Simulation summary

r²SCAN predicts that RaBi₂O₆ [P-31m, #162] has a DOS effective mass md* of the conduction band of 0.43 m_e, an effective conduction band density of states (300 K) of 7e+18 cm^-3, a spacing of the two lowest CBs of 2.09 eV, a hole effective mass mp* of 3.1 m_e, a hole density-of-states effective mass of 11 m_e and a 300 K effective density of valence-band states NV of 9.5e+20 cm^-3.
r²SCAN predicts that NpO2(SO4) [P21/c] has a DOS effective mass md* of the conduction band of 20 m_e, an effective conduction band density of states (300 K) of 2.3e+21 cm^-3, a separation between the lowest conduction band and the next one of the same spin of 0.00 eV, an energy offset to the CBM of the other spin channel of 0.43 eV, a hole density-of-states effective mass of 23 m_e and a 300 K effective density of valence-band states NV of 2.8e+21 cm^-3.
r²SCAN predicts that Ba₁₀YBi₉O₃₀ [P-1, #2] has a DOS effective mass md* of the conduction band of 1.6 m_e, an effective conduction band density of states (300 K) of 4.9e+19 cm^-3, a spacing of the two lowest CBs of 0.18 eV, a hole effective mass mp* of 0.84 m_e, a hole density-of-states effective mass of 1.7 m_e and a 300 K effective density of valence-band states NV of 5.4e+19 cm^-3.
r²SCAN predicts that RbLi₂F₃ [I4/mmm, #139] has a DOS effective mass md* of the conduction band of 0.58 m_e, an effective conduction band density of states (300 K) of 1.1e+19 cm^-3, a spacing of the two lowest CBs of 1.60 eV, a hole effective mass mp* of 2.5 m_e, a hole density-of-states effective mass of 14 m_e and a 300 K effective density of valence-band states NV of 1.3e+21 cm^-3.